Calculated properties

LDA + Kubo-Greenwood on PBEsol geometries run on niobium trialuminide in I4/mmm, randomly placed Al atoms on Nb sites, 12.0 point defects per 100 sites of the D0₂₂ lattice, corresponding to 48% of the niobium sites, atomic motion neglected, mean over crystal directions (remark: not checked against measurements; unreliable and perhaps mostly an artifact, as the method gives even the perfect crystal a sizable resistivity; the host has few or slow carriers, so it may be off severalfold; a cell changed shape, which a film might not allow) finished: residual (zero-temperature) resistivity = 116 μΩ·cm, residual resistivity per unit defect concentration = 9.7 μΩ cm per % of sites
r2SCAN + Kubo-Greenwood on PBEsol geometries run on Cu in Fm-3m, randomly placed Si atoms on Cu sites, 12.0 per 100 lattice sites, atoms at rest, averaged over directions (remark: not checked against measurements) finished: residual (zero-temperature) resistivity = 28.5 μΩ·cm, residual resistivity per unit defect concentration = 2.4 μΩ cm per % of sites
PBEsol + Kubo-Greenwood run on Al2Y in Fd-3m, antisite disorder, LRO parameter 0.01, ordered = 1, random = 0, no phonons, orientation-averaged (remark: not checked against measurements; the lattice partly rebuilt itself on relaxing; a cell changed shape, which a film might not allow) finished: residual (zero-temperature) resistivity = 151 μΩ·cm
r2SCAN + Kubo-Greenwood on PBEsol geometries run on Ru2Al3 in I4/mmm, randomly placed Ru atoms on Al sites, mean over directions with stationary atoms, defect-to-lattice-site ratio 12.0:100, or 20% of the aluminum positions (remark: not checked against measurements; run without spin, though such a defect may be magnetic; a cell changed shape, which a film might not allow) finished: residual (zero-temperature) resistivity = 247 μΩ·cm, residual resistivity per unit defect concentration = 21 μΩ cm per % of sites
LDA + Kubo-Greenwood on PBEsol geometries run on titanium trialuminide in I4/mmm, randomly placed interstitial O atoms, 12.0 point defects per 100 sites of the D0₂₂ lattice, atomic motion neglected, mean over crystal directions (remark: not checked against measurements) finished: residual (zero-temperature) resistivity = 180 μΩ·cm, residual resistivity per unit defect concentration = 15 μΩ cm per % of sites
LDA + Kubo-Greenwood on PBEsol geometries run on Ti in P63/mmc, randomly placed P atoms on Ti sites, 6.2 per 100 lattice sites, atoms at rest, averaged over directions (remark: not checked against measurements; many defects may have changed form on relaxing; a cell changed shape, which a film might not allow) finished: residual (zero-temperature) resistivity = 140 μΩ·cm, residual resistivity per unit defect concentration = 22 μΩ cm per % of sites
PBEsol + Kubo-Greenwood run on NiSi in Pnma, randomly placed interstitial O atoms, 12.0 per 100 lattice sites, atoms at rest, averaged over directions (remark: not checked against measurements; a cell changed shape, which a film might not allow; not fully relaxed) finished: residual (zero-temperature) resistivity = 163 μΩ·cm, residual resistivity per unit defect concentration = 14 μΩ cm per % of sites
LDA + Kubo-Greenwood on PBEsol geometries run on ditantalum silicide in I4/mcm, randomly placed Ta vacancies, mean over directions with stationary atoms, defect-to-lattice-site ratio 6.2:100, or 9% of the tantalum positions (remark: not checked against measurements; spin-orbit coupling, which is left out, would probably raise it) finished: residual (zero-temperature) resistivity = 129 μΩ·cm, residual resistivity per unit defect concentration = 21 μΩ cm per % of sites
PBEsol + Kubo-Greenwood run on tantalum carbide in Fm-3m, randomly placed Ti atoms on Ta sites, mean over directions with stationary atoms, defect-to-lattice-site ratio 2.9:100, or 6% of the tantalum positions (remark: not checked against measurements; the extrapolation to zero broadening is over 20% unsure) finished: residual (zero-temperature) resistivity = 0.86 μΩ·cm, residual resistivity per unit defect concentration = 0.30 μΩ cm per % of sites
PBEsol + Kubo-Greenwood run on aluminum in Fm-3m, randomly placed interstitial H atoms, mean over directions with stationary atoms, 12.0 defects for every 100 sites of the host lattice (remark: not checked against measurements) finished: residual (zero-temperature) resistivity = 7.5 μΩ·cm, residual resistivity per unit defect concentration = 0.62 μΩ cm per % of sites
LDA + Kubo-Greenwood on PBEsol geometries run on Al2Ti in Cmmm, randomly placed Ti vacancies, mean over directions with stationary atoms, defect-to-lattice-site ratio 6.2:100, or 19% of the titanium positions (remark: not checked against measurements) finished: residual (zero-temperature) resistivity = 138 μΩ·cm, residual resistivity per unit defect concentration = 22 μΩ cm per % of sites
LDA + Kubo-Greenwood on PBEsol geometries run on amorphous solid Rh65B35, melt-quenched, static structure (remark: the same calculation in r2SCAN missed its lab check on glasses; not fully relaxed; a learned potential made the glass) finished: residual electrical resistivity ρ_res = 104 μΩ·cm